DFT results

formula & space group & case & functional & result \\
\hline
Mn-Ti-Cu compound MnTiCu & P4/nmm & - & GGA-PBEsol & density of states N(E) averaged over approximately E$_F$ ± 0.2 eV 0.831 states/eV per atom \\
SrHSeBr & Cmc2$_1$ & using the BaHSeBr cell parameters & r²SCAN & mean NN distance 2.289 angstrom; average Sr-site bond length (13 nearest neighbors) 3.629 angstrom \\
manganese selenide (Mn$_3$Se$_4$) & Fd-3m & - & BEEF-vdW & heat of formation -0.5 eV/atom \\
Lu2O2Se & P-3m1 & - & GGA-PBEsol & mean atomic volume 16 A^3/atom \\
Ru-Cu-Al compound Ru$_2$Cu$_7$Al$_3$ & I-4m2 & +3% equibiaxial strain in (001) & r²SCAN & cell length a 3.796 angstrom; lattice parameter c 20.91 angstrom; density ρ 8.024 g/cm^3; mean NN distance 2.539 angstrom; minimum first-shell distance around Cu 2.502 angstrom; longest Cu–neighbour distance in the first coordination sphere 2.686 angstrom \\
Ti-Nb-Co-Cu compound TiNb$_3$Co$_7$Cu & R3m & - & PET-OMat-S (machine-learned potential) & mean atomic volume 13 A^3/atom \\
Ta2SnO6 & C2/c & +2% uniaxial strain along [010] & DD-r2SCANH & calculated band-gap energy 3.6 eV \\
ordered Co$_3$Al$_{0.5}$Ga$_{0.5}$ & P4/mmm & +1.5% equibiaxial strain in (110) & PBEsol+DMFT & largest local d moment surviving at long times in the paramagnet 0.871 Bohr magnetons; maximum short-time (τ = 0) d-shell moment 1.610 Bohr magnetons; mass enhancement m*/m 2.066 \\